Calculated properties

* pristine (101) facet of anatase TiO2, C atom (bonded to 3 H and Al; one of 2 alike) of intact adsorbed AlMe3, at a coverage of 0.86/nm²: r²SCAN+rVV10 min. C-H bond distance 1.09 Å, maximum C–H bond length 1.10 Å, internuclear distance of the carbon-aluminum bond 1.95 Å, height relative to the topmost heavy atom of the surface before adsorption 2.7 Å
* bare Cu(100), C atom (bonded to 3 H and C; one of 2 alike) of intact adsorbed acetylacetone (enol), coverage 0.99 per nm²: r²SCAN+rVV10 min. C-H bond distance 1.09 Å, maximum C–H bond length 1.10 Å, interatomic distance between bonded C atoms 1.51 Å, height relative to the topmost heavy atom of the surface before adsorption 2.9 Å